Simulation summary

When a perovskite-type CaTiO<sub>3</sub>/CaZrO<sub>3</sub> superlattice with (111) interfaces (2 and 2 cation planes in turn, stress-free) is calculated with LDA (remark: not checked against measurements), the E<sub>form</sub> from 0.5 perovskite-type CaTiO<sub>3</sub> and 0.5 perovskite-type CaZrO<sub>3</sub> is 75.7 meV per formula unit.